Task: estimate the HSE result for Cl3 Cu2 I1 Zn1 (Cm, monoclinic).
Answer: energy of mixing from Cu2ZnI4 and Cu2ZnCl4 in the P-42m structure 7.930 meV/atom